Cd₅MgSTe₅ in Pmm2; PBEsol+U; electron band mass 0.08 m_0
TaZn₂ in Fd-3m; WC (remark: doubtful: it includes the strain energy of another functional's geometry); ΔEf -0.12 eV/atom
Nb₇Ru in Im-3m; r²SCAN; ΔEf -0.13 eV/atom
ZrSn₂S₄Se₂ in Cm; LAK (remark: doubtful: it includes the strain energy of another functional's geometry); ΔEf -0.83 eV/atom
MgSn₂O₃ in P3m1, on the lattice of MgZn2O3; r²SCAN; mean nearest-neighbor separation 1.988 Å; mean bond length between the Sn site and its 4 nearest neighbours 2.152 Å
LaPtIn₄Ga₂ in P4/mmm; r2SCAN-L; density of states within about 0.2 eV of the Fermi energy 0.300 states/eV per atom
K₂TeBrCl₅ in I4mm, -1.2% uniaxial strain along [100]; evGW0@r2SCAN; calculated min. direct gap 4.473 eV
stibnite Sb₂S₃ in Pnma, +1.5% uniaxial strain along [001]; HSE06+D3(BJ); calculated min. direct gap 1.994 eV; vs experiment: unstrained Sb2S3 (Pnma): smallest direct gap 1.72 eV (single crystal, direct, optical absorption)
ZrSi5N8 in I-4; GGA-PBEsol; frequency of the lowest Γ-point optical mode (negative values denote imaginary frequencies) 48.92 cm^-1; ⟨ε∞⟩ 5.485; mean long-wavelength refractive index 2.342; extraordinary minus ordinary refractive index 0.025
HgO in Pm-3m, on the lattice of CdO; r²SCAN; mean nearest-neighbor separation 2.511 Å; mean bond length between the Hg site and its 8 nearest neighbours 2.511 Å
MgLa2SiS6 in R-3; GGA-PBEsol; bulk modulus K 71 GPa
CdBr2, sheet, +1% uniaxial strain in its plane, at right angles to a shortest lattice vector; LDA (remark: without LO-TO splitting); highest phonon wavenumber at q = 0 (without LO–TO splitting) 187 cm^-1